Simulation summary

Task: estimate the SevenNet-0 (machine-learned potential) result for TiVPd4 (C2/m).
Answer: energy of mixing from VPd2 and TiPd2 in the Immm structure -18.51 meV/atom